Calculated properties

r²SCAN+rVV10 on r²SCAN geometries run on CoSi₂ (space group Fm3̄m, #225), cleavage fracture on a (111) plane decorated with Cr_Co substitutional defects, fluorite prototype, 2.05 Cr/nm² or 1 per 4 primitive cells in the plane, uncharged cell, cleavage between planes with d = 1.53 Å, Si outermost on both fracture surfaces (remark: not checked against measurements) finished: change in unrelaxed cleavage energy per Cr atom with respect to the pristine crystal = -0.44 eV, rigid-block cohesive strength estimated at the separation of maximum traction in r2SCAN = 30.7 GPa, relative change in peak traction compared with the pure crystal, estimated at the r2SCAN peak opening = -3.6 %